{"compound": "Ca8MgGa2", "space_group": "No. 71", "method": "r2SCAN", "cell volume per atom [A^3/atom]": 32.4}
{"compound": "Cs2CoP4O12", "space_group": "No. 14", "method": "HSE06", "max abs(m) in Co atomic spheres [Bohr magnetons]": 2.66}